DFT results

We ran r²SCAN+rVV10 on the H-capped Ge(100)-(2×1) dimer surface, one H per dimer atom, after Cl substitution of 0.8 H per square nanometre (surface unit cell of 1.28 nm²) (remark: from a provisional projection) and found that its initial mean ICOHP of intact Ge–Ge backbonds, surface Ge later bonded to 1 added Cl is -5.08 eV and its mean ICOHP per intact Ge–Ge back bond in the modified surface, surface Ge carrying 1 added Cl is -5.04 eV.